Computed values

Within rev-vdW-DF2, Al(N(CH3)2)2(EtCp) adsorbed on Al-terminated NiAl(100) (remark: an adsorbate's ring lies on the surface, and has nearly left its metal; some starts fell apart, so it may be short-lived) is found to have a minimum Al-Al bond length between adsorbate and surface of 2.74 Å, a nearest-neighbour Al_ads–Ni_surf distance of 2.74 Å, a nearest-neighbour C_ads–Al_surf distance of 2.03 Å, a nearest-neighbour N_ads–Al_surf distance of 2.02 Å, a longest C-C bond length in the adsorbate of 1.56 Å and a r(Al–C) within the adsorbate of 1.98 Å.